{"compound": "Cr3W6Ta2", "space_group": "C2/m, #12", "method": "r2SCAN", "near-Fermi-level density of states (DOS, window half-width ≈ 0.4 eV) [states/eV per atom]": 0.533}
{"compound": "Mg3HfTi2Ag6", "space_group": "Cmmm, #65", "system": "uniaxial strain ε = +2% along [100]", "method": "PBEsol", "near-Fermi-level density of states (DOS, window half-width ≈ 0.4 eV) [states/eV per atom]": 0.712, "spin polarization near the Fermi level [%]": 6.21, "max. atomic spin moment m_s [μB]": 0.813, "total energy per atom referenced to zero strain [meV atom⁻¹]": 1.382, "longitudinal stress in uniaxial tension (+) or compression (−) [GPa]": 1.512}
{"compound": "Hf2V2SiGe", "space_group": "Fmm2, #42", "method": "PBEsol", "near-Fermi-level density of states (DOS, window half-width ≈ 0.4 eV) [states/eV per atom]": 0.575, "energy relative to the ordered Cmcm structure [meV atom⁻¹]": -2.487}
{"compound": "VSn2PtS8", "space_group": "P2/m, #10", "system": "[100] axis strained by -3.6%, remaining dimensions unchanged", "method": "vdW-DF-cx", "near-Fermi-level density of states (DOS, window half-width ≈ 0.4 eV) [states/eV per atom]": 0.303, "spin polarization near the Fermi level [%]": 57.09, "max. atomic spin moment m_s [μB]": 1.167}
{"compound": "ZrTi6Sn4", "space_group": "R-3m, #166", "system": "biaxial ε_∥ = +1%, (0001) plane", "method": "r2SCAN", "near-Fermi-level density of states (DOS, window half-width ≈ 0.4 eV) [states/eV per atom]": 1.002, "total energy per atom referenced to zero strain [meV atom⁻¹]": 2.658, "mean in-plane stress (negative in compression) [GPa]": 2.289}
{"compound": "TaNb2Ru8Co", "space_group": "Cm, #8", "system": "biaxial ε_∥ = -0.5%, (001) plane", "method": "r2SCAN", "near-Fermi-level density of states (DOS, window half-width ≈ 0.4 eV) [states/eV per atom]": 1.077, "total energy per atom referenced to zero strain [meV atom⁻¹]": 1.369, "mean in-plane stress (negative in compression) [GPa]": -2.966}
{"compound": "CaVS3", "space_group": "Pnma, #62", "method": "PBEsol", "near-Fermi-level density of states (DOS, window half-width ≈ 0.4 eV) [states/eV per atom]": 0.539, "spin polarization near the Fermi level [%]": 71.37, "max. atomic spin moment m_s [μB]": 0.924}
{"compound": "MnTe2", "space_group": "Fd-3m", "observed": "MnTe2 (pyrite, Pa-3): ordered moment = 5 μB (for Mn)", "method": "r2SCAN", "near-Fermi-level density of states (DOS, window half-width ≈ 0.4 eV) [states/eV per atom]": 0.400, "max. atomic spin moment m_s [μB]": 3.623}
{"compound": "Ni10HgAu", "space_group": "C2/m, #12", "method": "HSE06", "remark": "doubtful: the cells may be in different spin or electronic states, so their differences needn't come from the stated change", "near-Fermi-level density of states (DOS, window half-width ≈ 0.4 eV) [states/eV per atom]": 0.306, "spin polarization near the Fermi level [%]": -26.32, "max. atomic spin moment m_s [μB]": 1.051}
{"compound": "CrWB8", "space_group": "Pmn21, #31", "system": "at p = 12 GPa", "method": "rSCAN", "near-Fermi-level density of states (DOS, window half-width ≈ 0.4 eV) [states/eV per atom]": 0.098}
{"compound": "CaLaGdCu6", "space_group": "P6/mmm, #191", "method": "HISS", "near-Fermi-level density of states (DOS, window half-width ≈ 0.4 eV) [states/eV per atom]": 0.459, "spin polarization near the Fermi level [%]": 7.54, "max. atomic spin moment m_s [μB]": 7.276}
{"compound": "Co6Sn5Al", "space_group": "Cmmm, #65", "system": "ISPIN = 1", "method": "HSE06", "near-Fermi-level density of states (DOS, window half-width ≈ 0.4 eV) [states/eV per atom]": 0.516, "E − E(FM start) [meV per Co atom]": 567.4}
{"compound": "Mo4VSTe9", "space_group": "Cm, #8", "method": "HSE06", "near-Fermi-level density of states (DOS, window half-width ≈ 0.4 eV) [states/eV per atom]": 0.223}
{"compound": "Ir4SiGe", "space_group": "Pmn21", "system": "+5.4% shear strain between [100] and [001]", "method": "HISS", "near-Fermi-level density of states (DOS, window half-width ≈ 0.4 eV) [states/eV per atom]": 0.298, "total energy per atom referenced to zero strain [meV atom⁻¹]": 16.59, "shearing stress [GPa]": 7.149}
{"compound": "Fe2Co9Pd", "space_group": "P3m1, #156", "system": "uniaxial strain ε = -1% along [0001]", "method": "r2SCAN", "near-Fermi-level density of states (DOS, window half-width ≈ 0.4 eV) [states/eV per atom]": 0.803, "spin polarization near the Fermi level [%]": -67.52, "max. atomic spin moment m_s [μB]": 2.846}
{"compound": "VPtSe2Te2", "space_group": "Cm", "system": "spins up-up-down", "method": "rVV10", "near-Fermi-level density of states (DOS, window half-width ≈ 0.4 eV) [states/eV per atom]": 0.527, "spin polarization near the Fermi level [%]": 13.04, "max. atomic spin moment m_s [μB]": 0.883, "energy with respect to the calculation started from parallel spins [meV per V atom]": 26.74}
{"compound": "Nb2Co3Zn2", "space_group": "R-3m, #166", "system": "ISPIN = 1", "method": "HSE06", "near-Fermi-level density of states (DOS, window half-width ≈ 0.4 eV) [states/eV per atom]": 0.317}
{"compound": "Y4AuAsSe2", "space_group": "P2/m, #10", "method": "r2SCAN", "near-Fermi-level density of states (DOS, window half-width ≈ 0.4 eV) [states/eV per atom]": 0.536}
{"compound": "Ba2Mg6PbSi2", "space_group": "Cm, #8", "system": "cell parameters taken from Ba2Mg6Si2Ge", "method": "r2SCAN", "near-Fermi-level density of states (DOS, window half-width ≈ 0.4 eV) [states/eV per atom]": 0.352}
{"compound": "Sr3TiAl2O9", "space_group": "P-3m1, #164", "method": "TPSS", "near-Fermi-level density of states (DOS, window half-width ≈ 0.4 eV) [states/eV per atom]": 0.536}
{"compound": "Fe2PtNi9", "space_group": "P4/mmm, #123", "method": "r2SCAN+rVV10", "near-Fermi-level density of states (DOS, window half-width ≈ 0.4 eV) [states/eV per atom]": 0.833, "spin polarization near the Fermi level [%]": -59.96, "max. atomic spin moment m_s [μB]": 3.106}
{"compound": "RuPt", "space_group": "Pmma, #51", "method": "optB88-vdW", "near-Fermi-level density of states (DOS, window half-width ≈ 0.4 eV) [states/eV per atom]": 1.483}
{"compound": "Y2Mo2O7", "space_group": "Fd-3m, #227", "system": "biaxial ε_∥ = -1%, (001) plane", "method": "r2SCAN", "near-Fermi-level density of states (DOS, window half-width ≈ 0.4 eV) [states/eV per atom]": 0.219, "spin polarization near the Fermi level [%]": 99.95, "max. atomic spin moment m_s [μB]": 1.759, "total energy per atom referenced to zero strain [meV atom⁻¹]": 2.919, "mean in-plane stress (negative in compression) [GPa]": -3.615}
{"compound": "Hf3Zr2TiCu6", "space_group": "Cmm2, #35", "method": "HSE06", "near-Fermi-level density of states (DOS, window half-width ≈ 0.4 eV) [states/eV per atom]": 0.446}